DFT results

Calculations on neutral V_Al (site 3 of 3) in Al3 As5 Ga3 P1 (#6) (pure-element reservoirs, 24-atom supercell) with PBEsol (remark: doubtful) yield a formation energy of 3.79 eV.

Calculations on neutral V_Ga in Ga1 N2 Ti3 (#194) (pure-element reservoirs, 48-atom supercell) with PBEsol yield a formation energy of 3.05 eV.

With TPSS, we obtain for neutral V_Si in Hf1 Pt2 Si2 (#139) (pure-element reservoirs, 25-atom supercell) (remark: doubtful: it includes the strain energy of another functional's geometry) a formation energy of 0.93 eV.

Calculations on neutral V_Se (site 1 of 2) in Bi1 Sc4 Se3 (#47) (pure-element reservoirs, 32-atom supercell) with LDA (remark: doubtful: it includes the strain energy of another functional's geometry) yield a formation energy of 4.44 eV.

With MACE-MPA-0 (machine-learned potential), we obtain for neutral V_Au in As1 Au1 Ca1 (#157) (pure-element reservoirs, 27-atom supercell) a formation energy of 0.26 eV.

Calculations on neutral V_Se (next to 3 In and 1 Sb) in Ag1 In4 Sb1 Se8 (#160) (pure-element reservoirs, 28-atom supercell) with r²SCAN yield a formation energy of 1.29 eV.

With LDA, we obtain for neutral V_Mg (next to 4 Mg and 12 Zn) in Ca1 Mg3 Zn8 (#8) (pure-element reservoirs, 36-atom supercell) (remark: doubtful: it includes the strain energy of another functional's geometry) a formation energy of 1.06 eV.

Calculations on neutral V_S (next to 4 Hg) in Hg3 S2 Se4 Zn3 (#156) (pure-element reservoirs, 48-atom supercell) with HSE06 yield a formation energy of 1.41 eV.

Calculations on a neutral Te-on-Sn antisite (next to 1 Se and 5 Te) in Sn2Ge5Se3Te4 (P1) (28-atom cell, from the pure elements) with mBEEF (remark: doubtful: it includes the strain energy of another functional's geometry) yield a formation energy of 0.79 eV.

Calculations on a neutral Pb vacancy in RbPb2Br5 (I4/mcm) (32-atom cell, from the pure elements) with HSE06 (remark: doubtful: it includes the strain energy of another functional's geometry) yield a formation energy of 3.86 eV.

Calculations on neutral V_In in Au1 In1 Sb1 (#156) (pure-element reservoirs, 27-atom supercell) with HSE06 (remark: doubtful: it includes the strain energy of another functional's geometry) yield a formation energy of 0.64 eV.

Calculations on neutral V_N (site 1 of 3) in Mo5 N3 W1 (#156) (pure-element reservoirs, 36-atom supercell) with PBEsol yield a formation energy of 1.58 eV.

Calculations on neutral V_Sb in Ba1 Ca1 Sb1 (#129) (pure-element reservoirs, 24-atom supercell) with PBEsol yield a formation energy of 3.41 eV.

Calculations on a neutral Pt vacancy in Ca2PtPdSn4 (Amm2) (32-atom cell, from the pure elements) with optB86b-vdW (remark: doubtful: it includes the strain energy of another functional's geometry) yield a formation energy of 1.93 eV.

With AM05, we obtain for neutral V_Zr (12-fold site) in Ni2 Si4 Zr3 (#12) (pure-element reservoirs, 27-atom supercell) (remark: doubtful: it includes the strain energy of another functional's geometry) a formation energy of 4.43 eV.

With PBEsol, we obtain for neutral V_Ir in Al3 Ir1 Mo3 Pt1 (#146) (pure-element reservoirs, 32-atom supercell) a formation energy of 3.11 eV.

Calculations on neutral V_As (4-fold site) in As3 Cs1 Mg2 Zn2 (#115) (pure-element reservoirs, 32-atom supercell) with MACE-MPA-0+D3(BJ) (machine-learned potential) yield a formation energy of 1.91 eV.

With SevenNet-l3i5 (machine-learned potential), we obtain for a neutral In vacancy (next to 4 As) in In5As4Sb (Cm) (30-atom cell, from the pure elements) a formation energy of 1.61 eV.

With PBEsol, we obtain for neutral Nᵢ in Fe7 Pt1 (#229) (Pt-rich limit, 32-atom supercell) a formation energy of -0.23 eV.

Calculations on a neutral Te interstitial in Pd2Te3Se (P21) (24-atom cell, from the pure elements) with r2SCAN+rVV10 (remark: doubtful) yield a formation energy of 2.51 eV.

Calculations on neutral Ge_Ca in Ca1 Ge1 N1 (#129) (pure-element reservoirs, 24-atom supercell) with r²SCAN yield a formation energy of 4.27 eV.

With r2SCAN+SOC, we obtain for a neutral Li interstitial in SnGe6Si9 (Pm) (32-atom cell, from the pure elements) (remark: doubtful: it includes the strain energy of another functional's geometry) a formation energy of 0.22 eV.

With r²SCAN, we obtain for neutral V_Y (site 2 of 3) in La3 S8 Y5 (#166) (pure-element reservoirs, 32-atom supercell) a formation energy of 1.15 eV.

With PBEsol, we obtain for neutral V_Mo (site 1 of 2) in Al1 C2 Ge1 Mo4 (#187) (pure-element reservoirs, 32-atom supercell) a formation energy of 1.23 eV.

With HSE06, we obtain for a neutral Sc-on-Pd antisite (next to 3 In and 6 Sc) in Sc3Pd2In4 (P-6) (27-atom cell, from the pure elements) (remark: doubtful: it includes the strain energy of another functional's geometry) a formation energy of 3.47 eV.

With r²SCAN, we obtain for neutral V_Pd in Pd2 Se3 (#167) (Se-rich limit, 30-atom supercell) (remark: doubtful: it includes the strain energy of another functional's geometry) a formation energy of 0.43 eV.

With HSE06, we obtain for neutral V_Mg in Ir2 Mg2 Si1 (#127) (pure-element reservoirs, 40-atom supercell) (remark: doubtful: it includes the strain energy of another functional's geometry) a formation energy of 1.81 eV.

Calculations on neutral V_Al (site 1 of 4) in Al (#157) (pure-element reservoirs, 54-atom supercell) with PBEsol yield a formation energy of 0.60 eV.

Calculations on neutral V_O (site 3 of 4) in Lu2 O4 Zn1 (#12) (pure-element reservoirs, 28-atom supercell) with r²SCAN yield a formation energy of 4.80 eV.

Calculations on neutral V_O (site 4 of 4) in Ba2 Cs1 Nb3 O10 (#123) (pure-element reservoirs, 32-atom supercell) with MACE-MPA-0 (machine-learned potential) yield a formation energy of 5.24 eV.

Calculations on neutral V_Fe (next to 8 Fe) in Al2 Fe5 Ga1 (#139) (pure-element reservoirs, 32-atom supercell) with HSE06 (remark: doubtful: it includes the strain energy of another functional's geometry) yield a formation energy of -0.48 eV.

Calculations on neutral V_Se (next to 1 Mg and 3 Zn) in Mg2 S3 Se3 Zn4 (#8) (pure-element reservoirs, 48-atom supercell) with HSE06 yield a formation energy of 3.85 eV.